zinc blende GaAs [F4̄3m], C_{Ga}, charge -1, no free-carrier scattering, 1e20 defects/cm³; r2SCAN + T-matrix and Boltzmann transport (remark: this method missed its lab check on dopants that give free carriers; the defect's scattering is probably a little low); mean phonon-defect scattering rate τ⁻¹ at 0.5 THz from the force-constant perturbation V_K alone 0.13 ns⁻¹; mean phonon-defect scattering rate τ⁻¹ at 1 THz from the force-constant perturbation V_K alone 2.9 ns⁻¹; mean phonon-defect scattering rate τ⁻¹ at 1.5 THz from the force-constant perturbation V_K alone 26 ns⁻¹; mean phonon-defect scattering rate τ⁻¹ at 2 THz from the force-constant perturbation V_K alone 60 ns⁻¹; mean phonon-defect scattering rate τ⁻¹ at 3 THz from the force-constant perturbation V_K alone 22 ns⁻¹; mean phonon-defect scattering rate τ⁻¹ at 4 THz from the force-constant perturbation V_K alone 65 ns⁻¹
zinc blende BN, C_{B}, charge -1, C relaxed off the site, no free-carrier scattering, 1e20 defects/cm³; r2SCAN + T-matrix and Boltzmann transport (remark: this method missed its lab check on dopants that give free carriers; the defect's scattering is probably a little low); mean phonon-defect scattering rate τ⁻¹ at 3 THz from the force-constant perturbation V_K alone 0.13 ns⁻¹; mean phonon-defect scattering rate τ⁻¹ at 4 THz from the force-constant perturbation V_K alone 0.43 ns⁻¹; mean phonon-defect scattering rate τ⁻¹ at 6 THz from the force-constant perturbation V_K alone 2.6 ns⁻¹; mean phonon-defect scattering rate τ⁻¹ at 8 THz from the force-constant perturbation V_K alone 12 ns⁻¹; mean phonon-defect scattering rate τ⁻¹ at 12 THz from the force-constant perturbation V_K alone 100 ns⁻¹; mean phonon-defect scattering rate τ⁻¹ at 16 THz from the force-constant perturbation V_K alone 100 ns⁻¹
beta-Ga₂O₃, Er_{Ga}, octahedral Ga site, neutral, 1e20 defects/cm³; r2SCAN + T-matrix and Boltzmann transport (remark: this method missed its lab check); mean phonon-defect scattering rate τ⁻¹ at 1.5 THz from the force-constant perturbation V_K alone 1.5 ns⁻¹; mean phonon-defect scattering rate τ⁻¹ at 2 THz from the force-constant perturbation V_K alone 8.0 ns⁻¹; mean phonon-defect scattering rate τ⁻¹ at 3 THz from the force-constant perturbation V_K alone 70 ns⁻¹; mean phonon-defect scattering rate τ⁻¹ at 4 THz from the force-constant perturbation V_K alone 57 ns⁻¹; mean phonon-defect scattering rate τ⁻¹ at 6 THz from the force-constant perturbation V_K alone 40 ns⁻¹
wurtzite BeO, H_{O}, charge +1, no free-carrier scattering, 1e20 defects/cm³; HSE06 (partly with r2SCAN force constants) + T-matrix and Boltzmann transport (remark: the same calculation in r2SCAN missed its lab check on dopants that give free carriers; the defect's scattering is probably a little low); mean phonon-defect scattering rate τ⁻¹ at 3 THz from the force-constant perturbation V_K alone 0.66 ns⁻¹; mean phonon-defect scattering rate τ⁻¹ at 4 THz from the force-constant perturbation V_K alone 3.7 ns⁻¹; mean phonon-defect scattering rate τ⁻¹ at 6 THz from the force-constant perturbation V_K alone 26 ns⁻¹; mean phonon-defect scattering rate τ⁻¹ at 8 THz from the force-constant perturbation V_K alone 65 ns⁻¹; mean phonon-defect scattering rate τ⁻¹ at 12 THz from the force-constant perturbation V_K alone 82 ns⁻¹; mean phonon-defect scattering rate τ⁻¹ at 16 THz from the force-constant perturbation V_K alone 78 ns⁻¹
diamond cubic Si [Fd3̄m], Ta_{Si}, charge -1, 2 unpaired electrons, no free-carrier scattering, 1e20 defects/cm³; r2SCAN + T-matrix and Boltzmann transport (remark: this method missed its lab check on dopants that give free carriers; leaves out scattering by the defect's spin or reorientation); mean phonon-defect scattering rate τ⁻¹ at 1 THz from the force-constant perturbation V_K alone 0.18 ns⁻¹; mean phonon-defect scattering rate τ⁻¹ at 1.5 THz from the force-constant perturbation V_K alone 0.96 ns⁻¹; mean phonon-defect scattering rate τ⁻¹ at 2 THz from the force-constant perturbation V_K alone 3.5 ns⁻¹; mean phonon-defect scattering rate τ⁻¹ at 3 THz from the force-constant perturbation V_K alone 38 ns⁻¹; mean phonon-defect scattering rate τ⁻¹ at 4 THz from the force-constant perturbation V_K alone 210 ns⁻¹; mean phonon-defect scattering rate τ⁻¹ at 6 THz from the force-constant perturbation V_K alone 100 ns⁻¹
3C-SiC [F4̄3m], Nb_{C}, charge +3, Nb relaxed off the site, like an interstitial beside a vacancy, no free-carrier scattering, 1e20 defects/cm³; HSE06 (partly with r2SCAN force constants) + T-matrix and Boltzmann transport (remark: the same calculation in r2SCAN missed its lab check on dopants that give free carriers; the defect's scattering is probably a little low); mean phonon-defect scattering rate τ⁻¹ at 2 THz from the force-constant perturbation V_K alone 0.53 ns⁻¹; mean phonon-defect scattering rate τ⁻¹ at 3 THz from the force-constant perturbation V_K alone 3.3 ns⁻¹; mean phonon-defect scattering rate τ⁻¹ at 4 THz from the force-constant perturbation V_K alone 15 ns⁻¹; mean phonon-defect scattering rate τ⁻¹ at 6 THz from the force-constant perturbation V_K alone 290 ns⁻¹; mean phonon-defect scattering rate τ⁻¹ at 8 THz from the force-constant perturbation V_K alone 220 ns⁻¹; mean phonon-defect scattering rate τ⁻¹ at 12 THz from the force-constant perturbation V_K alone 210 ns⁻¹
cubic BAs [F-43m], W on B's site, charge -1, W relaxed off the site, like an interstitial beside a vacancy, no free-carrier scattering, 1e20 defects/cm³; r2SCAN + T-matrix and Boltzmann transport (remark: this method missed its lab check on dopants that give free carriers; rough, as its electronic state depends on the k-points); mean phonon-defect scattering rate τ⁻¹ at 1.5 THz from the force-constant perturbation V_K alone 3.9 ns⁻¹; mean phonon-defect scattering rate τ⁻¹ at 2 THz from the force-constant perturbation V_K alone 85 ns⁻¹; mean phonon-defect scattering rate τ⁻¹ at 3 THz from the force-constant perturbation V_K alone 200 ns⁻¹; mean phonon-defect scattering rate τ⁻¹ at 4 THz from the force-constant perturbation V_K alone 130 ns⁻¹; mean phonon-defect scattering rate τ⁻¹ at 6 THz from the force-constant perturbation V_K alone 150 ns⁻¹; mean phonon-defect scattering rate τ⁻¹ at 8 THz from the force-constant perturbation V_K alone 140 ns⁻¹
diamond-cubic Ge, Niᵢ, neutral, 1e20 defects/cm³; PBEsol (partly with r2SCAN force constants) + T-matrix and Boltzmann transport (remark: the same calculation in r2SCAN missed its lab check; the host's gap nearly or wholly closes in this functional; rough, as an atom is too loosely held to be harmonic; sensitive to a small gap between the defect's levels); mean phonon-defect scattering rate τ⁻¹ at 0.5 THz from the force-constant perturbation V_K alone 0.010 ns⁻¹; mean phonon-defect scattering rate τ⁻¹ at 1 THz from the force-constant perturbation V_K alone 0.24 ns⁻¹; mean phonon-defect scattering rate τ⁻¹ at 1.5 THz from the force-constant perturbation V_K alone 16 ns⁻¹; mean phonon-defect scattering rate τ⁻¹ at 2 THz from the force-constant perturbation V_K alone 52 ns⁻¹; mean phonon-defect scattering rate τ⁻¹ at 3 THz from the force-constant perturbation V_K alone 61 ns⁻¹; mean phonon-defect scattering rate τ⁻¹ at 4 THz from the force-constant perturbation V_K alone 15 ns⁻¹
zinc blende GaP [F4̄3m], Fᵢ, charge -1, no free-carrier scattering, 1e20 defects/cm³; HSE06 (partly with r2SCAN force constants) + T-matrix and Boltzmann transport (remark: the same calculation in r2SCAN missed its lab check on dopants that give free carriers; the defect's scattering is probably a little low); mean phonon-defect scattering rate τ⁻¹ at 0.5 THz from the force-constant perturbation V_K alone 0.0091 ns⁻¹; mean phonon-defect scattering rate τ⁻¹ at 1 THz from the force-constant perturbation V_K alone 0.17 ns⁻¹; mean phonon-defect scattering rate τ⁻¹ at 1.5 THz from the force-constant perturbation V_K alone 1.4 ns⁻¹; mean phonon-defect scattering rate τ⁻¹ at 2 THz from the force-constant perturbation V_K alone 26 ns⁻¹; mean phonon-defect scattering rate τ⁻¹ at 3 THz from the force-constant perturbation V_K alone 65 ns⁻¹
C [Fd-3m], S on C's site, charge +1, 1 unpaired electron, no free-carrier scattering, 1e20 defects/cm³; r2SCAN + T-matrix and Boltzmann transport (remark: this method missed its lab check on dopants that give free carriers; leaves out scattering by the defect's spin or reorientation); mean phonon-defect scattering rate τ⁻¹ at 4 THz from the force-constant perturbation V_K alone 0.73 ns⁻¹; mean phonon-defect scattering rate τ⁻¹ at 6 THz from the force-constant perturbation V_K alone 4.3 ns⁻¹; mean phonon-defect scattering rate τ⁻¹ at 8 THz from the force-constant perturbation V_K alone 18 ns⁻¹; mean phonon-defect scattering rate τ⁻¹ at 12 THz from the force-constant perturbation V_K alone 170 ns⁻¹; mean phonon-defect scattering rate τ⁻¹ at 16 THz from the force-constant perturbation V_K alone 150 ns⁻¹; mean phonon-defect scattering rate τ⁻¹ at 24 THz from the force-constant perturbation V_K alone 76 ns⁻¹
zinc blende BP, As_{B}, charge +2, no free-carrier scattering, 1e20 defects/cm³; HSE06 (partly with r2SCAN force constants) + T-matrix and Boltzmann transport (remark: the same calculation in r2SCAN missed its lab check on dopants that give free carriers; from a small supercell, whose images affect the defect strongly); mean phonon-defect scattering rate τ⁻¹ at 1.5 THz from the force-constant perturbation V_K alone 0.011 ns⁻¹; mean phonon-defect scattering rate τ⁻¹ at 2 THz from the force-constant perturbation V_K alone 0.035 ns⁻¹; mean phonon-defect scattering rate τ⁻¹ at 3 THz from the force-constant perturbation V_K alone 0.20 ns⁻¹; mean phonon-defect scattering rate τ⁻¹ at 4 THz from the force-constant perturbation V_K alone 0.78 ns⁻¹; mean phonon-defect scattering rate τ⁻¹ at 6 THz from the force-constant perturbation V_K alone 9.0 ns⁻¹; mean phonon-defect scattering rate τ⁻¹ at 8 THz from the force-constant perturbation V_K alone 58 ns⁻¹
zinc blende InP, Al_{In}, neutral, 1e20 defects/cm³; PBEsol (partly with r2SCAN force constants) + T-matrix and Boltzmann transport (remark: the same calculation in r2SCAN missed its lab check); mean phonon-defect scattering rate τ⁻¹ at 0.5 THz from the force-constant perturbation V_K alone 0.0051 ns⁻¹; mean phonon-defect scattering rate τ⁻¹ at 1 THz from the force-constant perturbation V_K alone 0.16 ns⁻¹; mean phonon-defect scattering rate τ⁻¹ at 1.5 THz from the force-constant perturbation V_K alone 2.9 ns⁻¹; mean phonon-defect scattering rate τ⁻¹ at 2 THz from the force-constant perturbation V_K alone 23 ns⁻¹; mean phonon-defect scattering rate τ⁻¹ at 3 THz from the force-constant perturbation V_K alone 12 ns⁻¹
rutile GeO₂, Sn_{Ge}, neutral, 1e20 defects/cm³; r2SCAN + T-matrix and Boltzmann transport (remark: this method missed its lab check); mean phonon-defect scattering rate τ⁻¹ at 1.5 THz from the force-constant perturbation V_K alone 0.093 ns⁻¹; mean phonon-defect scattering rate τ⁻¹ at 2 THz from the force-constant perturbation V_K alone 0.24 ns⁻¹; mean phonon-defect scattering rate τ⁻¹ at 3 THz from the force-constant perturbation V_K alone 1.2 ns⁻¹; mean phonon-defect scattering rate τ⁻¹ at 4 THz from the force-constant perturbation V_K alone 10 ns⁻¹; mean phonon-defect scattering rate τ⁻¹ at 6 THz from the force-constant perturbation V_K alone 27 ns⁻¹; mean phonon-defect scattering rate τ⁻¹ at 8 THz from the force-constant perturbation V_K alone 34 ns⁻¹
zinc blende AlAs [F4̄3m], Hf_{Al}, charge +1, no free-carrier scattering, 1e20 defects/cm³; PBEsol (partly with r2SCAN force constants) + T-matrix and Boltzmann transport (remark: the same calculation in r2SCAN missed its lab check on dopants that give free carriers; the defect's scattering is probably a little low); mean phonon-defect scattering rate τ⁻¹ at 0.5 THz from the force-constant perturbation V_K alone 0.053 ns⁻¹; mean phonon-defect scattering rate τ⁻¹ at 1 THz from the force-constant perturbation V_K alone 1.1 ns⁻¹; mean phonon-defect scattering rate τ⁻¹ at 1.5 THz from the force-constant perturbation V_K alone 8.0 ns⁻¹; mean phonon-defect scattering rate τ⁻¹ at 2 THz from the force-constant perturbation V_K alone 51 ns⁻¹; mean phonon-defect scattering rate τ⁻¹ at 3 THz from the force-constant perturbation V_K alone 50 ns⁻¹; mean phonon-defect scattering rate τ⁻¹ at 4 THz from the force-constant perturbation V_K alone 39 ns⁻¹
2H-AlN, Sr_{Al}, charge -1, no free-carrier scattering, 1e20 defects/cm³; r2SCAN + T-matrix and Boltzmann transport (remark: this method missed its lab check on dopants that give free carriers; the defect's scattering is probably a little low); mean phonon-defect scattering rate τ⁻¹ at 2 THz from the force-constant perturbation V_K alone 1.5 ns⁻¹; mean phonon-defect scattering rate τ⁻¹ at 3 THz from the force-constant perturbation V_K alone 13 ns⁻¹; mean phonon-defect scattering rate τ⁻¹ at 4 THz from the force-constant perturbation V_K alone 140 ns⁻¹; mean phonon-defect scattering rate τ⁻¹ at 6 THz from the force-constant perturbation V_K alone 170 ns⁻¹; mean phonon-defect scattering rate τ⁻¹ at 8 THz from the force-constant perturbation V_K alone 110 ns⁻¹; mean phonon-defect scattering rate τ⁻¹ at 12 THz from the force-constant perturbation V_K alone 60 ns⁻¹
rock salt MgO, As_{Mg}, charge +3, no free-carrier scattering, 1e20 defects/cm³; PBEsol (partly with r2SCAN force constants) + T-matrix and Boltzmann transport (remark: the same calculation in r2SCAN missed its lab check on dopants that give free carriers; the defect's scattering is probably a little low); mean phonon-defect scattering rate τ⁻¹ at 2 THz from the force-constant perturbation V_K alone 0.72 ns⁻¹; mean phonon-defect scattering rate τ⁻¹ at 3 THz from the force-constant perturbation V_K alone 2.9 ns⁻¹; mean phonon-defect scattering rate τ⁻¹ at 4 THz from the force-constant perturbation V_K alone 7.7 ns⁻¹; mean phonon-defect scattering rate τ⁻¹ at 6 THz from the force-constant perturbation V_K alone 91 ns⁻¹; mean phonon-defect scattering rate τ⁻¹ at 8 THz from the force-constant perturbation V_K alone 120 ns⁻¹; mean phonon-defect scattering rate τ⁻¹ at 12 THz from the force-constant perturbation V_K alone 210 ns⁻¹
β-Si₃N₄, Pt_{Si}, charge -4, Pt relaxed off the site, no free-carrier scattering, 1e20 defects/cm³; PBEsol (partly with r2SCAN force constants) + T-matrix and Boltzmann transport (remark: the same calculation in r2SCAN missed its lab check on dopants that give free carriers; the defect's scattering is probably a little low; this method makes the pure crystal's conductivity far too high); mean phonon-defect scattering rate τ⁻¹ at 2 THz from the force-constant perturbation V_K alone 1.6 ns⁻¹; mean phonon-defect scattering rate τ⁻¹ at 3 THz from the force-constant perturbation V_K alone 12 ns⁻¹; mean phonon-defect scattering rate τ⁻¹ at 4 THz from the force-constant perturbation V_K alone 32 ns⁻¹; mean phonon-defect scattering rate τ⁻¹ at 6 THz from the force-constant perturbation V_K alone 240 ns⁻¹; mean phonon-defect scattering rate τ⁻¹ at 8 THz from the force-constant perturbation V_K alone 240 ns⁻¹; mean phonon-defect scattering rate τ⁻¹ at 12 THz from the force-constant perturbation V_K alone 240 ns⁻¹
GaInZnO₄ [R3m], S_{O}, ordered model, (1 Ga + 3 Zn)-coordinated O site, neutral, 1e20 defects/cm³; PBEsol (partly with r2SCAN force constants) + T-matrix and Boltzmann transport (remark: the same calculation in r2SCAN missed its lab check; the real, disordered material conducts heat much less well); mean phonon-defect scattering rate τ⁻¹ at 0.5 THz from the force-constant perturbation V_K alone 0.0054 ns⁻¹; mean phonon-defect scattering rate τ⁻¹ at 1 THz from the force-constant perturbation V_K alone 0.10 ns⁻¹; mean phonon-defect scattering rate τ⁻¹ at 1.5 THz from the force-constant perturbation V_K alone 0.80 ns⁻¹; mean phonon-defect scattering rate τ⁻¹ at 2 THz from the force-constant perturbation V_K alone 7.0 ns⁻¹; mean phonon-defect scattering rate τ⁻¹ at 3 THz from the force-constant perturbation V_K alone 47 ns⁻¹; mean phonon-defect scattering rate τ⁻¹ at 4 THz from the force-constant perturbation V_K alone 39 ns⁻¹
wurtzite GaN, Mn_{Ga}, neutral, 4 unpaired electrons, 1e20 defects/cm³; PBEsol (partly with r2SCAN force constants) + T-matrix and Boltzmann transport (remark: the same calculation in r2SCAN missed its lab check; leaves out scattering by the defect's spin or reorientation; from a small supercell, whose images affect the defect strongly; sensitive to a small gap between the defect's levels); mean phonon-defect scattering rate τ⁻¹ at 1 THz from the force-constant perturbation V_K alone 0.15 ns⁻¹; mean phonon-defect scattering rate τ⁻¹ at 1.5 THz from the force-constant perturbation V_K alone 0.82 ns⁻¹; mean phonon-defect scattering rate τ⁻¹ at 2 THz from the force-constant perturbation V_K alone 2.8 ns⁻¹; mean phonon-defect scattering rate τ⁻¹ at 3 THz from the force-constant perturbation V_K alone 34 ns⁻¹; mean phonon-defect scattering rate τ⁻¹ at 4 THz from the force-constant perturbation V_K alone 38 ns⁻¹; mean phonon-defect scattering rate τ⁻¹ at 6 THz from the force-constant perturbation V_K alone 30 ns⁻¹
wurtzite InN [P6₃mc], Al_{In}, neutral, 1e20 defects/cm³; PBEsol (partly with r2SCAN force constants) + T-matrix and Boltzmann transport (remark: the same calculation in r2SCAN missed its lab check; the host's gap nearly or wholly closes in this functional); mean phonon-defect scattering rate τ⁻¹ at 0.5 THz from the force-constant perturbation V_K alone 0.0075 ns⁻¹; mean phonon-defect scattering rate τ⁻¹ at 1 THz from the force-constant perturbation V_K alone 0.12 ns⁻¹; mean phonon-defect scattering rate τ⁻¹ at 1.5 THz from the force-constant perturbation V_K alone 0.65 ns⁻¹; mean phonon-defect scattering rate τ⁻¹ at 2 THz from the force-constant perturbation V_K alone 2.3 ns⁻¹; mean phonon-defect scattering rate τ⁻¹ at 3 THz from the force-constant perturbation V_K alone 25 ns⁻¹; mean phonon-defect scattering rate τ⁻¹ at 4 THz from the force-constant perturbation V_K alone 36 ns⁻¹
zinc blende Ge₀.₅Si₀.₅, Ta_{Si}, ordered model, charge +1, Ta relaxed off the site, like an interstitial beside a vacancy, no free-carrier scattering, 1e20 defects/cm³; HSE06 (partly with r2SCAN force constants) + T-matrix and Boltzmann transport (remark: the same calculation in r2SCAN missed its lab check on dopants that give free carriers; from a small supercell, whose images affect the defect strongly; the real, disordered material conducts heat much less well); mean phonon-defect scattering rate τ⁻¹ at 0.5 THz from the force-constant perturbation V_K alone 0.032 ns⁻¹; mean phonon-defect scattering rate τ⁻¹ at 1 THz from the force-constant perturbation V_K alone 0.56 ns⁻¹; mean phonon-defect scattering rate τ⁻¹ at 1.5 THz from the force-constant perturbation V_K alone 3.6 ns⁻¹; mean phonon-defect scattering rate τ⁻¹ at 2 THz from the force-constant perturbation V_K alone 31 ns⁻¹; mean phonon-defect scattering rate τ⁻¹ at 3 THz from the force-constant perturbation V_K alone 120 ns⁻¹; mean phonon-defect scattering rate τ⁻¹ at 4 THz from the force-constant perturbation V_K alone 170 ns⁻¹
zinc-blende AlP [F-43m], N on P's site, neutral, 1e20 defects/cm³; HSE06 (partly with r2SCAN force constants) + T-matrix and Boltzmann transport (remark: the same calculation in r2SCAN missed its lab check); mean phonon-defect scattering rate τ⁻¹ at 1 THz from the force-constant perturbation V_K alone 0.0098 ns⁻¹; mean phonon-defect scattering rate τ⁻¹ at 1.5 THz from the force-constant perturbation V_K alone 0.089 ns⁻¹; mean phonon-defect scattering rate τ⁻¹ at 2 THz from the force-constant perturbation V_K alone 0.51 ns⁻¹; mean phonon-defect scattering rate τ⁻¹ at 3 THz from the force-constant perturbation V_K alone 5.7 ns⁻¹; mean phonon-defect scattering rate τ⁻¹ at 4 THz from the force-constant perturbation V_K alone 29 ns⁻¹; mean phonon-defect scattering rate τ⁻¹ at 6 THz from the force-constant perturbation V_K alone 120 ns⁻¹
wurtzite ZnO, Li_{Zn}, charge -1, no free-carrier scattering, 1e20 defects/cm³; r2SCAN + T-matrix and Boltzmann transport (remark: this method missed its lab check on dopants that give free carriers; the defect's scattering is probably a little low); mean phonon-defect scattering rate τ⁻¹ at 1.5 THz from the force-constant perturbation V_K alone 0.50 ns⁻¹; mean phonon-defect scattering rate τ⁻¹ at 2 THz from the force-constant perturbation V_K alone 1.5 ns⁻¹; mean phonon-defect scattering rate τ⁻¹ at 3 THz from the force-constant perturbation V_K alone 17 ns⁻¹; mean phonon-defect scattering rate τ⁻¹ at 4 THz from the force-constant perturbation V_K alone 15 ns⁻¹
bixbyite In₂O₃, Feᵢ, charge +2, 4 unpaired electrons, no free-carrier scattering, 1e20 defects/cm³; HSE06 (partly with r2SCAN force constants) + T-matrix and Boltzmann transport (remark: the same calculation in r2SCAN missed its lab check on dopants that give free carriers; the defect's scattering is probably a little low; leaves out scattering by the defect's spin or reorientation; rough, as an atom is too loosely held to be harmonic; rough, as it relaxed to another structure than r2SCAN's; that move may be an artifact of one k-point); mean phonon-defect scattering rate τ⁻¹ at 0.5 THz from the force-constant perturbation V_K alone 0.31 ns⁻¹; mean phonon-defect scattering rate τ⁻¹ at 1 THz from the force-constant perturbation V_K alone 6.9 ns⁻¹; mean phonon-defect scattering rate τ⁻¹ at 1.5 THz from the force-constant perturbation V_K alone 140 ns⁻¹; mean phonon-defect scattering rate τ⁻¹ at 2 THz from the force-constant perturbation V_K alone 170 ns⁻¹; mean phonon-defect scattering rate τ⁻¹ at 3 THz from the force-constant perturbation V_K alone 130 ns⁻¹; mean phonon-defect scattering rate τ⁻¹ at 4 THz from the force-constant perturbation V_K alone 120 ns⁻¹
baddeleyite-type HfO₂, W_{Hf}, charge +2, no free-carrier scattering, 1e20 defects/cm³; r2SCAN + T-matrix and Boltzmann transport (remark: this method missed its lab check on dopants that give free carriers; the defect's scattering is probably a little low; the change in the bonds probably reaches beyond the atoms calculated; the host's anharmonic force constants fit less well than usual); mean phonon-defect scattering rate τ⁻¹ at 1.5 THz from the force-constant perturbation V_K alone 0.90 ns⁻¹; mean phonon-defect scattering rate τ⁻¹ at 2 THz from the force-constant perturbation V_K alone 3.5 ns⁻¹; mean phonon-defect scattering rate τ⁻¹ at 3 THz from the force-constant perturbation V_K alone 23 ns⁻¹; mean phonon-defect scattering rate τ⁻¹ at 4 THz from the force-constant perturbation V_K alone 38 ns⁻¹; mean phonon-defect scattering rate τ⁻¹ at 6 THz from the force-constant perturbation V_K alone 54 ns⁻¹; mean phonon-defect scattering rate τ⁻¹ at 8 THz from the force-constant perturbation V_K alone 76 ns⁻¹
zinc blende InAs [F4̄3m], Zr_{In}, charge +1, no free-carrier scattering, 1e20 defects/cm³; PBEsol (partly with r2SCAN force constants) + T-matrix and Boltzmann transport (remark: the same calculation in r2SCAN missed its lab check on dopants that give free carriers; the defect's scattering is probably a little low; the host's gap nearly or wholly closes in this functional); mean phonon-defect scattering rate τ⁻¹ at 0.5 THz from the force-constant perturbation V_K alone 0.33 ns⁻¹; mean phonon-defect scattering rate τ⁻¹ at 1 THz from the force-constant perturbation V_K alone 14 ns⁻¹; mean phonon-defect scattering rate τ⁻¹ at 1.5 THz from the force-constant perturbation V_K alone 52 ns⁻¹; mean phonon-defect scattering rate τ⁻¹ at 2 THz from the force-constant perturbation V_K alone 29 ns⁻¹
α-Al₂O₃, P_{Al}, neutral, 1e20 defects/cm³; HSE06 (partly with r2SCAN force constants) + T-matrix and Boltzmann transport (remark: the same calculation in r2SCAN missed its lab check); mean phonon-defect scattering rate τ⁻¹ at 2 THz from the force-constant perturbation V_K alone 0.56 ns⁻¹; mean phonon-defect scattering rate τ⁻¹ at 3 THz from the force-constant perturbation V_K alone 3.3 ns⁻¹; mean phonon-defect scattering rate τ⁻¹ at 4 THz from the force-constant perturbation V_K alone 14 ns⁻¹; mean phonon-defect scattering rate τ⁻¹ at 6 THz from the force-constant perturbation V_K alone 160 ns⁻¹; mean phonon-defect scattering rate τ⁻¹ at 8 THz from the force-constant perturbation V_K alone 160 ns⁻¹; mean phonon-defect scattering rate τ⁻¹ at 12 THz from the force-constant perturbation V_K alone 150 ns⁻¹